Simulation summary

Within PET-OMat-S (machine-learned potential), the (11-20) surface plane of rhombohedral ordered In0.8Al0.2As0.6Sb0.4 (R3m) (4.4 Å film) is found to have a surface energy σ of 0.32 J/m^2.